First-principles data

Q: What does r2SCAN+rVV10 give for bulk body-centred tetragonal (P42/mnm) GaN (remark: not checked against measurements)?
A: The volume per cation is 23.84 Å³ and the ΔE vs. bulk WZ (P63mc) is 125.9 meV per cation.